DFT results

Formula; Symmetry; Method; Result
In2Ga5PSb6; R3m; PET-OMAD-S (machine-learned potential); "Voigt–Reuss–Hill shear modulus 22.99 GPa; E_Hill 59.37 GPa; elastic stiffness coefficient c11 78.94 GPa; elastic stiffness coefficient c12 30.35 GPa; elastic stiffness coefficient c13 28.59 GPa; elastic stiffness coefficient c33 95.22 GPa"
Na2YScTe4; P2/m; MACE-MPA-0 (machine-learned potential); "Voigt–Reuss–Hill shear modulus 18.97 GPa; E_Hill 46.63 GPa; Poisson's ratio (Voigt–Reuss–Hill average) 0.229; longitudinal sound velocity vl (polycrystalline) 3.411 km/s; S-wave velocity of the polycrystalline material 2.021 km/s; ΘD (elastic) 212.5 K"